[HSE06 ΔSCF on r2SCAN geometries] amorphous In-Zn mixed oxide with a molar In-to-Zn ratio of 1:2, O atom (of those within 4 Å) whose 1s level changes most at an O vacancy holding one H (charge -1; with two electrons trapped on metals) (remark: not checked against measurements; a learned potential made the glass; without the cell's charged background, about 0.2 eV higher per unit of positive charge; most sites may ionize in a larger cell; some sites include a lasting rearrangement of the glass; most sites are probably less stable than at charge +1): core-level O 1s binding-energy shift (relative to its element's mean in the defect-free film, mean over the 3 sites where it's bonded to 4 Zn) = -0.16 eV
[HSE06 ΔSCF on r2SCAN+rVV10 geometries] amorphous InGaZnO4 with 6.9 OH per nm², C atom (bonded to 3 H and C; one of 2 alike) of intact adsorbed ZnEt2, coverage 0.43 per nm² (remark: not checked against measurements; one small patch, and a learned potential made the glass; the surface is metastable, as it has a lower form): core-level C 1s binding-energy shift (relative to C bonded to 3 H and C in gaseous ZnEt2) = -1.24 eV
[DD-RSH-CAM] cubic scandia (#206), vanadium on the Sc site, 24d site, 6-fold O coordination, mean distance 2.12 Å (remark: this method missed its lab check on levels): emission width at 300 K (electron capture at charge +1) = 0.84 eV
[HSE06] O-vacancy–2H complex near the interface of an Al₂O₃ overlayer on GaN(0001), 4.8 Å deep in a-Al₂O₃ on Ga-face GaN (0001), interface 1 (remark: one site in one model; the passivant doesn't stay bonded at the defect): net spin moment (charge state +4) = 0.00 μB